Calculated properties

formula & space group & system & method & remark & result \\
\hline
SiC & F-43m & interstitial N at the Si core of the Lomer edge dislocation, Burgers vector 1/2⟨110⟩, line along ⟨110⟩, glide plane (001), core structure: 5/7 ring, one defect per 12.3 Å of line & r2SCAN meta-GGA & this method missed its lab check in Si; may be much too strong, as the cell's other dislocations add to the shear; the crystal between the cell's cores is strongly sheared & defect–dislocation interaction energy at E$_F$ = E$_g$/2 above the VBM, attraction counted as positive, charge 0 at the core and +1 in bulk 4.11 eV; binding energy to the dislocation in charge state +3 (positive = attractive) 4.24 eV; binding energy to the dislocation in charge state +2 (positive = attractive) 3.91 eV; binding energy to the dislocation in charge state +1 (positive = attractive) 3.91 eV; binding energy to the dislocation in charge state 0 (positive = attractive) 3.98 eV \\
cubic Ge & No. 227 & interstitial helium atom at a 90° Shockley partial dislocation, Burgers vector 1/6⟨112⟩, line along ⟨110⟩, glide plane (111), core structure: glide set, with the single-period reconstruction, one defect per 16.1 Å of line & dielectric-dependent r²SCAN hybrid on r²SCAN geometries & the same calculation in r2SCAN missed its lab check in Si; the clean core has a lower form, which was corrected for; an electronic state is unsure & binding energy to the dislocation in charge state 0 (positive = attractive) 0.32 eV \\
hexagonal AlN & No. 186 & Na replacing Al at a screw-type threading dislocation with a c-type Burgers vector, b = [0001], u = [0001], lowest-energy core of those found, linear defect density 1/(10.0 Å) & HSE06 on r²SCAN geometries & the same calculation in r2SCAN missed its lab check in Si & binding energy to the dislocation in charge state -2 (positive = attractive) 3.65 eV; binding energy to the dislocation in charge state -1 (positive = attractive) 4.49 eV \\
cubic Si & No. 227 & niobium on the silicon site at the undissociated 60° dislocation, Burgers vector 1/2⟨110⟩, line along ⟨110⟩, glide plane (111), core structure: glide set, with a 5/7 ring and its core atoms paired along the line, one defect per 15.4 Å of line & HSE06 on r²SCAN geometries & the same calculation in r2SCAN missed its lab check & defect–dislocation interaction energy at E$_F$ = E$_g$/2 above the VBM, attraction counted as positive, charge +1 at the core and 0 in bulk 1.79 eV; binding energy to the dislocation in charge state +1 (positive = attractive) 1.96 eV; binding energy to the dislocation in charge state 0 (positive = attractive) 1.77 eV \\